Computed values

A surface Zr atom (bonded to 6 O, and to N of the adsorbate; 1.0 Å below the adsorbate-free surface's top heavy atom) beside intact adsorbed SiMe2(NMe2)2 on clean m-ZrO2(-111) (areal coverage of 0.75 per square nanometer) was studied in PBEsol ΔSCF on r2SCAN+rVV10 geometries (remark: its lab check passed, but had no case like this; less sure for a transition metal in a compound), where its Zr 3d5/2 binding energy shift relative to the substrate peak equals 0.13 eV.